Compound  Case  Theory  Remark  Arrhenius activation energy of the reaction from the adsorbed state (250 °C) [eV]  Log10 of the rate constant of the reaction from the adsorbed state in s⁻¹ (250 °C)  Log10 of the reaction probability per collision (250 °C)
amorphous HfO$_{2}$ surface with an OH density of 6.7 nm⁻²  reaction [C4H9S]* + HfCpCl3 → Cl* + [C4H9S]Hf(C5H5)Cl2 (HfCpCl3 = trichloro(cyclopentadienyl)hafnium) at a full inhibitor layer of butanethiol (bound by BuSH + OH* → C4H9S* + H2O; 3.3 per nm²), 1.19 nm² surface unit cell, gas-phase pressure of 10 Pa  transition-state theory on HSE06-D3(BJ)//r2SCAN+rVV10  not checked against measurements; from a constrained structure, not a true saddle; one patch of a glass that a learned potential made; the constraint may raise the top; the products lie above the transition state; with estimated vibrations  1.23  1.3  -3.0